We ran r2SCAN+rVV10 on an adatom of Co on free-standing monolayer 1T-SnS2 and found that its favoured charge state q for EF in the middle of the gap is 1 e.
We ran r²SCAN on Ga-site Cu at an a+c mixed threading dislocation (TMD) in GaN (space group P63mc) (b = (1/3)⟨11-23⟩, u = [0001], gliding on (1-100), lowest-energy core of those found, linear defect density 1/(10.4 Å)) (remark: this method missed its lab check in Si; may not be converged with the cell's size; the clean core glided as it trapped holes) and found that its binding energy to the dislocation (positive = attractive) at a Fermi level 0.5 eV above the VBM is 2.33 eV and its binding energy to the dislocation (positive = attractive) at a Fermi level 1.99 eV above the VBM is 2.13 eV.
We ran rev-vdW-DF2//r2SCAN+rVV10 on the reaction GaCl3* + en(g) → GaCl3(en)* (en = ethylenediamine) at a top Ga atom (originally bonded to 3 O) on clean (010) facet of β-Ga2O3 (cell area 1.37 nm²) (remark: not checked against measurements; a state may be metastable; the surface is metastable, as it has a lower form) and found that its ΔE_uptake of the ligand is -1.81 eV.
We ran PBEsol on HSE06 geometries on the As–Ga complex (As_Si–Ga_Si) in alpha-quartz SiO2 (charge +1, spin 1/2, about C1 symmetry, nucleus: O with 1 Si at 1.70 Å and 1 Ga at 1.94 Å, with the most spin) (remark: HSE06, which gave the structure, may spread the hole too far) and found that its isotropic hyperfine interaction with the oxygen-17 nucleus is -18.5 MHz, its ¹⁷O anisotropic HFCC A_aniso (A∥ = A_iso + 2A_aniso) is -78.3 MHz, its e²qQ/h for ¹⁷O is -6.26 MHz and its atomic spin population (Voronoi partitioning) is 0.530 electrons.
When HCOOH(ads) → HCO(ads) + OH(ads) on Rh(100) is calculated with rev-vdW-DF2, the transition-state C–O bond length for the bond being broken is 1.61 Å, the magnitude of the imaginary frequency at the transition state in the rigid-slab approximation is 41 cm⁻¹, the Q_ads^TS (Bader, net) is -0.51 e and the ZPE difference between transition state and initial state is -0.05 eV.
We ran PBEsol on HSE06 geometries on Ru substituting for Zr (Ru_Zr) in monoclinic ZrO2 (space group P21/c) (charge 0, spin 1, about C1 symmetry, nucleus: Ru with 6 O at 1.89 to 2.17 Å, part of the defect and with the most spin) and found that its atomic spin population (Voronoi partitioning) is 1.430 electrons.
When W substituting for Hf (W_Hf) in polar orthorhombic HfO2 (space group Pca21) (total magnetic moment 1 μB for q = +1 and 2 μB for q = 0) is calculated with HISS (remark: such values missed their lab check), the vertical PL energy, conduction band electron captured by the defect at q = +1 is 2.06 eV, the vertical photoionisation energy for electron release from charge state 0 is 4.13 eV, the photon energy of vertical emission on hole capture at charge 0, if radiative is 2.84 eV and the optical ionization energy (vertical) for hole detrapping from charge +1 is 4.90 eV.
We ran HSE06 on r2SCAN geometries on SiC (polytype 4H, P63mc) with 7.6×10²⁰ cm⁻³ of Se impurities at 1.56% occupancy of the C sublattice (supercell with periodic neutral dopants, hexagonal site, 4 nearest-neighbour Si, lattice vectors of the undoped host (r2SCAN), site symmetry m, scalar-relativistic (no SOC)) (remark: not checked against measurements; another form is close in energy, and other methods may prefer it) and found that its change in energy on doping of the fourth-lowest level of the split conduction band edge is 0.135 eV and its weight in the spectral function of the fourth-lowest split conduction-band-edge level is 7 %.